Computed values

According to hybrid DFT (HSE06), a V_O–2H complex near the Al2O3/As-terminated In0.5Ga0.5As(001) interface (1.0 Å into the amorphous Al2O3 from interface 1, the upper (001) face of In0.5Ga0.5As terminated in arsenic, against Al2O3) (remark: one site in one model; includes a wider rearrangement of the stack; not checked against measurements) has a binding energy (positive if bound) relative to 2 separate atoms of interstitial H 5.0 Å into the amorphous Al2O3 (Fermi level at the VBM of In0.5Ga0.5As) of 0.93 eV, a binding energy (positive if bound) relative to 2 separate atoms of interstitial H 5.0 Å into the amorphous Al2O3 (Fermi level at mid-gap of In0.5Ga0.5As) of 0.41 eV and a binding energy (positive if bound) relative to 2 separate atoms of interstitial H 5.0 Å into the amorphous Al2O3 (Fermi level at the CBM of In0.5Ga0.5As) of -0.11 eV.